| compound | symmetry | case | method | remark | result |
|---|---|---|---|---|---|
| BaPb₂MgO | P4/mmm, tetragonal | - | MACE-MPA-0 (machine-learned potential) | - | mean atomic volume 28 A^3/atom |
| Hf₆AuSn | Pm3̄, cubic | - | DFT (PBEsol) | - | DOS within ~0.4 eV of E_F 0.799 states/eV per atom; isotropic shear modulus μ (Hill approximation) 72.05 GPa; Hill Young's modulus E_H 182.2 GPa; elastic stiffness constant C11 265.1 GPa; elastic stiffness constant C12 60.81 GPa; elastic stiffness constant C44 56.87 GPa |
| PdSi₂P₃ | Imm2, orthorhombic | - | DFT (PBEsol) | without LO-TO splitting | highest-frequency Γ mode without LO–TO splitting 516 cm^-1 |
| Hg2Ag3 | C2/m | - | MACE-MPA-0 (machine-learned potential) | - | mean atomic volume 20 A^3/atom |
| In₄AlP₄Sb | Imm2, orthorhombic | -0.75% [010] uniaxial strain | DFT (PBEsol) | without LO-TO splitting | highest-frequency Γ mode without LO–TO splitting 388 cm^-1 |
| YHfPtPd | F-43m | - | optB86b-vdW | - | mean atomic volume 19 A^3/atom |
| GeIBr₂ | C2/m, monoclinic | pressure: 2 GPa | r2SCAN+rVV10 | - | mean atomic volume 32 A^3/atom |
| Ag₂TeI₄ | I4/m, tetragonal | - | GFN1-xTB (tight binding) | - | mean atomic volume 35 A^3/atom |
| ScZnRhO₄ | Imma, orthorhombic | biaxial ε_∥ = +1.5%, (100) plane | r2SCAN meta-GGA | - | d_max from Rh to its first coordination shell 2.080 Å; perpendicular strain ε_⊥ along the (100) normal -1.356 % |
| Ti₄AuAg | P4/mmm, tetragonal | - | DFT (PBEsol) | - | DOS within ~0.2 eV of E_F 0.592 states/eV per atom; isotropic shear modulus μ (Hill approximation) 52.26 GPa; Hill Young's modulus E_H 139.0 GPa; elastic stiffness constant C11 211.4 GPa; elastic stiffness constant C12 65.49 GPa; elastic stiffness constant C13 127.2 GPa |
| alpha-SnSe | - | - | r2SCAN+rVV10 | without LO-TO splitting | highest-frequency Γ mode without LO–TO splitting 194 cm^-1 |
| Ta10AgAu | C2/m | - | r2SCAN meta-GGA | - | theoretical VBM–CBM gap 0.0 eV |
| LaPdSi | I4₁md, tetragonal | uniaxial ε_[110] = +2.25%, ε_⊥ = 0 | OFR2 | - | DOS within ~0.2 eV of E_F 0.622 states/eV per atom; E(ε) − E(0) 4.356 meV atom⁻¹; uniaxial stress (tension positive) 2.954 GPa |
| Cu₂B₂STeSe₂ | C2, monoclinic | - | DFT-LDA | - | harmonic average of the effective mass of holes over crystal directions 0.259 m_0; formation energy referenced to the C2 phases of Cu₂B₂SSe₃ and Cu₂B₂STe₃ 14.66 meV atom⁻¹ |
| Cu3Ni3Sn2 | Fmmm | +3% biaxial strain in the (100) plane | DFT (PBEsol) | - | DOS within ~0.2 eV of E_F 0.572 states/eV per atom; mean in-plane stress (negative in compression) 2.888 GPa |
| W2IrNi | Pmm2 | +3% uniaxial strain along [100] | HSE06 hybrid DFT | - | lowest zone-centre optic mode frequency (negative when imaginary) 82.18 cm^-1 |
| GaAl₃N₄ | R3m, rhombohedral | pressure: 12 GPa | PET-OMAD-S (machine-learned potential) | - | average κ_L at 300 K 158.7 W/(m K); lattice contribution to the thermal conductivity normal to the c axis at 300 K 202.1 W/(m K); mean κ_lat of the monoisotopic crystal at T = 300 K 166.4 W/(m K) |
| Zn₃SSeTe | Cm, monoclinic | - | DFT (PBEsol) | doubtful | harmonic average of the effective mass of holes over crystal directions 0.236 m_0 |
| SrGeN₂ | I4̄2d, tetragonal | - | PET-OMat-S+D3(BJ) (machine-learned potential) | - | mean atomic volume 14 A^3/atom |
| BeCu₂GeS₄ | I4̄2m, tetragonal | - | r2SCAN meta-GGA | - | mean atomic volume 17 A^3/atom |
| HgZn₃STe₃ | P3m1, trigonal | biaxial ε_∥ = +0.8%, (101̄0) plane | r2SCAN meta-GGA | - | c-axis lattice parameter 14.23 Å; D_calc 5.995 g/cm3; average nearest-neighbor distance ⟨d_NN⟩ 2.566 Å; minimum distance from S to its nearest neighbors 2.340 Å; d_max from S to its first coordination shell 2.557 Å; perpendicular strain ε_⊥ along the (101̄0) normal -0.739 % |
| CuNiGaAl | P4mm, tetragonal | - | r2SCAN meta-GGA | - | ρλ perpendicular to the c-axis 9.613 10⁻¹⁶ Ω m²; c-axis resistivity–mean free path product 12.76 10⁻¹⁶ Ω m² |
| AgCo₂BO₄ | I4̄2m, tetragonal | - | r2SCAN meta-GGA | not the ground state | largest local magnetic moment (spin contribution) 2.531 μ_B |
| WMoS₂Se₂ | P6̄m2, hexagonal | - | GFN1-xTB (tight binding) | doubtful: it relaxed to a cell whose proportions differ from the given one's by over 8% | electron effective mass 0.59 m_0 |